Calculations on the Zn_In-H complex near the amorphous Al<sub>2</sub>O<sub>3</sub>/bixbyite In<sub>2</sub>O<sub>3</sub>(001) interface (in bixbyite In<sub>2</sub>O<sub>3</sub>, 3.9 Å from interface 1) with HISS (remark: one site in one model; the same calculation in HSE06 missed its lab check) yield a +2/0 thermodynamic transition level with respect to the VBM of bixbyite In<sub>2</sub>O<sub>3</sub> of 1.00 eV.